Calculated properties

aqueous C4H16N3³⁺, singlet, protonated at amine N ×3; ligand, in any protonation state: diethylenetriamine by B3LYP-D4/C-PCM with no outer waters -> N-H bond length of the most positive H 1.030 Å, zero-point energy 604.1 kJ/mol
[Au(C₂H₉N₂)(OH)]+ in water, linear, singlet, ligand bound by 1 amine N, protonated at amine N; ligand, in any protonation state: ethylenediamine by B3LYP-D4/C-PCM with no outer waters -> N-H bond length of the most positive H 1.029 Å, zero-point energy 369.8 kJ/mol, coordination number of Au 2
[Au(NH₃)₂]+ in water, linear, singlet by B3LYP-D4/C-PCM with no outer waters -> N-H bond length of the most positive H 1.025 Å, zero-point energy 204.3 kJ/mol, harmonic wavenumber of the symmetric stretch of the bonds to Au 488 cm-1, coordination number of Au 2
[Cu(C₇H₆N₂)(OH)]⁰(aq), linear, singlet, ligand bound by 1 ring N, protonated at ring N; ligand, in any protonation state: benzimidazole by B3LYP-D4/C-PCM with no outer waters -> N-H bond length of the most positive H 1.018 Å, zero-point energy 348.2 kJ/mol, coordination number of Cu 2
aqueous [Ru(NH₃)₆]²⁺ ion, octahedral, singlet by B3LYP-D4/C-PCM with no outer waters -> N-H bond length of the most positive H 1.024 Å, zero-point energy 611.9 kJ/mol, harmonic wavenumber of the symmetric stretch of the bonds to Ru 417 cm-1, coordination number of Ru 6
C₂H₄NO₂(1−) (solvent: water), singlet; ligand, in any protonation state: glycinate by B3LYP-D4/C-PCM with no outer waters -> N-H bond length of the most positive H 1.021 Å, zero-point energy 174.2 kJ/mol
aqueous C3H7NO2, singlet, protonated at amine N; ligand, in any protonation state: β-alaninate by B3LYP-D4/C-PCM with no outer waters -> N-H bond length of the most positive H 1.027 Å, zero-point energy 287.7 kJ/mol
[Cu(NH₃)₃]+ in water, trigonal planar, singlet by B3LYP-D4/C-PCM with no outer waters -> N-H bond length of the most positive H 1.024 Å, zero-point energy 294.1 kJ/mol, harmonic wavenumber of the symmetric stretch of the bonds to Cu 349 cm-1, coordination number of Cu 3
[Ru(NH₃)₆]3+ (solvent: water), octahedral, doublet by B3LYP-D4/C-PCM with no outer waters -> N-H bond length of the most positive H 1.027 Å, zero-point energy 622.9 kJ/mol, harmonic wavenumber of the symmetric stretch of the bonds to Ru 476 cm-1, coordination number of Ru 6
aqueous C3H4N2, singlet, protonated at ring N; ligand, in any protonation state: imidazole by B3LYP-D4/C-PCM with no outer waters -> N-H bond length of the most positive H 1.018 Å, zero-point energy 186.9 kJ/mol
aqueous [Pd(NH₃)₄]²⁺ ion, square planar, singlet by B3LYP-D4/C-PCM with no outer waters -> N-H bond length of the most positive H 1.025 Å, zero-point energy 413.0 kJ/mol, harmonic wavenumber of the symmetric stretch of the bonds to Pd 477 cm-1, coordination number of Pd 4
C₁₀H₁₄N₂O₈²⁻(aq), singlet, protonated at amine N ×2; ligand, in any protonation state: ethylenediaminetetraacetate by B3LYP-D4/C-PCM with no outer waters -> N-H bond length of the most positive H 1.050 Å, zero-point energy 687.1 kJ/mol